Crystal & Symmetry & Method & Shear modulus [GPa] & Young's modulus [GPa] \\
\hline
PbLaO & P4/nmm, tetragonal & r²SCAN & 26 & 68 \\